Compound	System	Theory	Remark	ε(+1/0) − E_VBM, Si [eV]	ε(0/-1) − E_VBM, Si [eV]
SiO2 on Si(001) under 1.5% biaxial tension	Si dangling bond (backed by three Si, a model of the Pb1 centre) near the interface, 1.1 Å into the Si from interface 1	TASK	one site in one model; one charge is only metastable; the same calculation in HSE06 failed its lab check	-0.30	0.82